Calculated properties

| Compound | Symmetry | Functional | Magnetic moment [μB/atom] |
|---|---|---|---|
| alpha-aluminium orthophosphate | - | PBE | 0.00 |
| RbTl2GaF6 | Fm-3m, cubic | r2SCAN | 0.00 |